Computed values

According to VASP (PBE), the NV defect in the −1 charge state in zinc-blende SiC with carbon in the side position and tin in the back position at a strain of (+0.5%, +0.5%, 0%) has a zero-field splitting D of 1087 MHz, a rhombic splitting E of 600 MHz and a contact coupling a of ¹³C at C1 of 49.3 MHz.